Crystal  Symmetry  Functional  net spin moment [Bohr magnetons per atom]
GeO2  I213  r²SCAN  0.00
tetragonal Pt2Si  -  r²SCAN  0.00